Calculated properties

At the MS-B86bl level, a neutral Ag-on-Ga antisite in BaMg2AgGa in I4mm (25-atom cell, from the pure elements) (remark: doubtful: it includes the strain energy of another functional's geometry) shows a formation energy E_f of 0.23 eV.
At the LDA level, the neutral magnesium vacancy (VMg) (site 2 of 2) in monoclinic Mg₃GeSi₄N₈ in C2, monoclinic (32 atoms per supercell, pure elements as reference) (remark: doubtful: it includes the strain energy of another functional's geometry) shows a formation energy E_f of 2.66 eV.
According to r2SCAN+D3(BJ)-ATM, the neutral cadmium vacancy (VCd) in tetragonal cadmium tin tungsten oxide CdSnWO₆ in P4₂nm, tetragonal (36 atoms per supercell, pure elements as reference) has a formation energy E_f of 5.75 eV.
According to vdW-DF-cx, a neutral Ca interstitial in alpha-CaB2H8 in Fddd (44-atom cell, from the pure elements) (remark: doubtful: it includes the strain energy of another functional's geometry) has a formation energy E_f of 0.89 eV.
According to optB86b-vdW, the neutral cesium vacancy (VCs) (site 2 of 2) in triclinic Cs₂GeSe₄ in P-1, triclinic (28 atoms per supercell, pure elements as reference) (remark: doubtful: it includes the strain energy of another functional's geometry) has a formation energy E_f of 3.84 eV.
According to PBEsol, the neutral zinc vacancy (VZn) (5-fold site) in monoclinic intermetallic Sc₃Zn₉Al₂ in C2/m, monoclinic (28 atoms per supercell, pure elements as reference) has a formation energy E_f of 1.29 eV.
At the PET-OMat-S (machine-learned potential) level, a neutral Ca vacancy (site 2 of 2) in Ca2SnGeTe4 in P2/m (32-atom cell, from the pure elements) shows a formation energy E_f of 3.57 eV.
At the SevenNet-0 (machine-learned potential) level, the neutral tin self-interstitial (Snᵢ) in monoclinic niobium tin platinum sulfide NbSnPt₂S₈ in C2/m, monoclinic (24 atoms per supercell, pure elements as reference) (remark: doubtful: it includes the strain energy of another functional's geometry) shows a formation energy E_f of 0.83 eV.
At the r²SCAN level, a neutral Ti vacancy (site 2 of 2) in NbTi3O8 in C2/m (36-atom cell, from the pure elements) shows a formation energy E_f of 7.48 eV.
At the LDA level, neutral antisite gallium on the aluminum sublattice (GaAl) in orthorhombic Al₂GaCuIr₂Ti₃ in Amm2, orthorhombic (27 atoms per supercell, pure elements as reference) (remark: doubtful: it includes the strain energy of another functional's geometry) shows a formation energy E_f of 0.12 eV.
At the HSE06 level, the neutral platinum vacancy (VPt) (site 2 of 2) in tetragonal intermetallic Y₄RuPt₃ in P4/mmm, tetragonal (32 atoms per supercell, pure elements as reference) (remark: doubtful: it includes the strain energy of another functional's geometry) shows a formation energy E_f of 2.47 eV.
According to PBEsol, a neutral interstitial oxygen atom (Oᵢ) in monoclinic hafnium zirconium nitride HfZr₆N₇ in C2/m, monoclinic (28 atoms per supercell, pure elements as reference) has a formation energy E_f of -0.30 eV.
According to PET-OMAD-S (machine-learned potential), neutral antisite rhodium on the magnesium sublattice (RhMg) in hexagonal intermetallic Mg₃RhPd₂Ga₃ in P-62m, hexagonal (27 atoms per supercell, pure elements as reference) (remark: doubtful: it relaxed to a cell whose proportions differ from the given one's by over 8%) has a formation energy E_f of 0.31 eV.
At the r²SCAN level, the neutral antimony vacancy (VSb) (next to 4 In) in rhombohedral ordered In₀.₇₅Ga₀.₂₅P₀.₂₅Sb₀.₇₅ in R3m, rhombohedral (32 atoms per supercell, pure elements as reference) shows a formation energy E_f of 2.37 eV.
According to HSE06, neutral antisite silver on the molybdenum sublattice (AgMo) (8-fold site) in orthorhombic intermetallic Mo₃Ag in Cmmm, orthorhombic (in the molybdenum-rich limit, using a cell of 36 atoms) (remark: doubtful: it includes the strain energy of another functional's geometry) has a formation energy E_f of 1.23 eV.
At the r²SCAN level, neutral antisite silver on the palladium sublattice (AgPd) in tetragonal palladium silver telluride Pd₄Ag₃Te in I4/mmm, tetragonal (32 atoms per supercell, pure elements as reference) shows a formation energy E_f of 0.37 eV.
At the r²SCAN level, a neutral H interstitial in NaGeP in P63mc (24-atom cell, from the pure elements) shows a formation energy E_f of 0.95 eV.
According to r2SCAN+D3(BJ), the neutral sulfur vacancy (VS) (site 1 of 3) in triclinic BiCaBS₄ in P-1, triclinic (28 atoms per supercell, pure elements as reference) has a formation energy E_f of 3.48 eV.
According to r²SCAN, a neutral As interstitial in Fr3As in P63/mmc (24-atom cell, As-rich) has a formation energy E_f of 1.08 eV.
According to r2SCAN+rVV10, neutral antisite cobalt on the ruthenium sublattice (CoRu) in cubic magnesium ruthenium cobalt silicide MgRuCoSi in F-43m, cubic (32 atoms per supercell, pure elements as reference) has a formation energy E_f of 0.28 eV.
At the N12 level, the neutral iridium vacancy (VIr) (site 3 of 3) in orthorhombic intermetallic Mo₂CrIr₅ in Amm2, orthorhombic (32 atoms per supercell, pure elements as reference) (remark: doubtful: it includes the strain energy of another functional's geometry) shows a formation energy E_f of 3.76 eV.
According to OFR2, the neutral sulfur vacancy (VS) (site 1 of 6) in rhombohedral Ge₃Bi₂S₆ in R3m, rhombohedral (33 atoms per supercell, pure elements as reference) (remark: doubtful: it includes the strain energy of another functional's geometry) has a formation energy E_f of 1.82 eV.
At the r²SCAN level, neutral antisite vanadium on the hafnium sublattice in trigonal hafnium vanadium gallium nitride HfV₃Ga₂N₂ in P3m1, trigonal (32 atoms per supercell, pure elements as reference) shows a formation energy E_f of 0.34 eV.
According to r2SCAN+rVV10, the neutral sulfur vacancy (VS) (site 4 of 5) in monoclinic potassium chromium sulfide KCr₃S₅ in C2/m, monoclinic (36 atoms per supercell, pure elements as reference) (remark: not the ground state) has a formation energy E_f of 3.34 eV.
According to PET-OMAD-S (machine-learned potential), neutral antisite bismuth on the palladium sublattice (BiPd) (site 7 of 7) in orthorhombic intermetallic Pd₁₄CuBi in Amm2, orthorhombic (32 atoms per supercell, pure elements as reference) has a formation energy E_f of -0.55 eV.
According to SevenNet-0 (machine-learned potential), a neutral Pd-on-Fe antisite (next to 10 Ni and 2 Pt) in Fe3PtPdNi7 in Pmm2 (48-atom cell, from the pure elements) has a formation energy E_f of 0.21 eV.
According to r²SCAN, the neutral antimony vacancy (VSb) in chalcopyrite ZnGeSb₂ in I-42d, tetragonal (32 atoms per supercell, pure elements as reference) has a formation energy E_f of 1.85 eV.
According to r2SCAN+SOC, a neutral interstitial hydrogen atom (Hᵢ) in orthorhombic palladium germanide Pd₄Ge in Cmmm, orthorhombic (in the germanium-rich limit, using a cell of 30 atoms) (remark: doubtful: it includes the strain energy of another functional's geometry) has a formation energy E_f of -0.09 eV.
At the PBEsol level, a neutral P-on-As antisite (site 1 of 2) in Ga4P3As in R3m (48-atom cell, from the pure elements) shows a formation energy E_f of -0.25 eV.
According to r2SCAN+SOC, neutral antisite scandium on the rhodium sublattice (ScRh) (next to 6 Ga, 6 Rh and 2 Sc) in orthorhombic intermetallic ScRh₄Ga₃ in Pmmm, orthorhombic (32 atoms per supercell, pure elements as reference) (remark: doubtful: it includes the strain energy of another functional's geometry) has a formation energy E_f of 1.45 eV.
At the HSE06 level, the neutral palladium vacancy (VPd) in cubic intermetallic TaPdCu₄ in F-43m, cubic (24 atoms per supercell, pure elements as reference) (remark: doubtful: it includes the strain energy of another functional's geometry) shows a formation energy E_f of 3.77 eV.
At the MS1 level, a neutral interstitial helium atom (Heᵢ) in tetragonal intermetallic PtAl₈ in I4/mmm, tetragonal (in the aluminum-rich limit, using a cell of 27 atoms) (remark: doubtful: it includes the strain energy of another functional's geometry) shows a formation energy E_f of 3.84 eV.